* AlPO₄ (Fddd): HSE calculated E_gap 7.41 eV [lab value: AlPO4 (phase not stated): optical gap = 8.1 eV]
* BeB₂O₄ (P2₁/m): HSE calculated E_gap 9.48 eV
* Pd₂CuRb₂S₄ (Fmmm): HSE calculated E_gap 1.49 eV
* ZnGa2SnN4 (Pc): r²SCAN calculated E_gap 1.30 eV
* Cr₄Si₃ (R-3), nonmagnetic calculation: r²SCAN calculated E_gap 0.00 eV
* Ba₅TeS₄ (R-3m): r2SCAN+rVV10 calculated E_gap 1.72 eV
* ReCeCl₇ (P4₂/mmc): HSE calculated E_gap 0.96 eV
* Pb2SbBr (R-3m): HSE06 with spin-orbit coupling calculated E_gap 0.00 eV
* V₆SbP (F4₁32): r²SCAN calculated E_gap 0.00 eV
* ZrO₂ (C2/m): HSE calculated E_gap 6.03 eV [lab value: ZrO2 (phase not stated): band gap = 5.8 eV (gate oxide)]
* CuLiTe (F-43m): HSE calculated E_gap 1.98 eV
* V₃Sn₂S₆ (R-3): HSE calculated E_gap 1.66 eV